Computed values

## clean GaN(0001) 2x2, Ga adatom model, neutral Sn atom on Ga's site, A = 1.05 nm² per surface cell
rev-vdW-DF2//r2SCAN+rVV10 results
remark: r2SCAN+rVV10 missed its lab check; its electronic state is in doubt; the polar slab has an unscreened field
segregation energy from the fifth atomic layer to the top atomic layer (a site that bears an adatom) (negative if favourable): -1.91 eV